According to HSE06, tetragonal LiIn2SbTe2 (space group I-4m2) (-1.5% isotropic strain within the (110) plane) has an out-of-plane strain normal to (110) of 1.540 %.